Calculated properties

* Al2RuNi (#123): r²SCAN compression modulus 194 GPa
* PdCd (P4/mmm): GGA-PBEsol compression modulus 139 GPa